| formula | space group | system | functional | remark | result |
|---|---|---|---|---|---|
| MnGaGe | P4/nmm | Li substituting for Ga, 1 in 8 | HSE06 hybrid DFT | - | ΔE_sub -0.3 eV |
| Ca3MnGa3Ge2 | P-62m | (10-10) surface, 6.0 Å film | r2SCAN meta-GGA | - | magnetic moment 0.4 μ_B/atom |
| Cu3In2 | P-3m1 | neutral In vacancy, 45-atom cell | MS1 | doubtful | electronic density of states near the Fermi level (within about 0.4 eV) 0.251 states/eV per atom |
| SrAgO2(110) surface | C2/m, no. 12 | 8.6 Å thick | r2SCAN meta-GGA | - | surface energy σ 1.3 J m-2 |
| SrHf3N4 | P6_3/mmc, no. 194 | neutral V_N center (3-fold site), 48-atom host supercell, chemical potentials taken from the elemental phases | SevenNet-l3i5 (machine-learned potential) | - | ΔEf 3.8 eV |
| KCdSbCl6 | P312, no. 149 | - | N12-SX | - | calculated max. energy gap near EF 4.423 eV; calculated HOMO-LUMO gap 4.423 eV |
| V4W3 | I4/mmm | - | DFT (PBEsol) | - | electronic density of states near the Fermi level (within about 0.4 eV) 1.004 states/eV per atom |
| Al7As5Sb2 | I-4m2, no. 119 | neutral O_i center, 28-atom host supercell, chemical potentials taken from the elemental phases | PBEsol+D3 | doubtful: it includes the strain energy of another functional's geometry | ΔEf -2.2 eV |
| Y2Cr2CSi2 | C2/m, no. 12 | - | HSE06 hybrid DFT | - | electronic density of states near the Fermi level (within about 0.4 eV) 0.276 states/eV per atom |
| Mn5Fe7Co2Ge2 | Pm, no. 6 | - | HISS | - | magnetic moment 2.7 μ_B/atom |
| WTlOBr4 | C2/m, no. 12 | - | BEEF-vdW | - | electronic density of states near the Fermi level (within about 0.4 eV) 0.584 states/eV per atom |
| TiCoAl2 | P4/mmm | neutral Co-on-Ti antisite, 32-atom cell | r2SCAN meta-GGA | - | electronic density of states near the Fermi level (within about 0.4 eV) 0.576 states/eV per atom; spin polarization P close to the Fermi level 4.92 %; total spin moment per cell 6.289 Bohr magnetons; max. atomic spin moment ms 1.765 Bohr magnetons |
| NdTlS2 | R-3m, no. 166 | Bi_Nd center, sublattice concentration 1/7 | DFT (PBEsol) | - | electronic density of states near the Fermi level (within about 0.4 eV) 0.949 states/eV per atom; spin polarization P close to the Fermi level 99.38 %; total spin moment per cell 18 Bohr magnetons; max. atomic spin moment ms 2.899 Bohr magnetons |
| KAlS2 | C2/c | - | DFT (PBEsol) | - | strong-absorption onset (α = 10 μm⁻¹) 4.423 eV; R at 589 nm 13.28 %; index of refraction n for 589 nm light 2.147; extinction coefficient k at 589 nm 0.000; index of refraction n for 193 nm light 2.549; extinction coefficient k at 193 nm 1.400 |
| Ga4Se3S | C2/m, no. 12 | P_S center, sublattice concentration 1/4 | r2SCAN+D3(BJ) | doubtful: the moment doesn't fit the electron count, so bands are partly filled on this k-mesh | total spin moment per cell 0.562 Bohr magnetons; max. atomic spin moment ms 0.136 Bohr magnetons |
| WRu2Zn(110) surface | Fm-3m, no. 225 | 6.4 Å thick | DFT (PBEsol) | - | surface energy σ 2.8 J m-2 |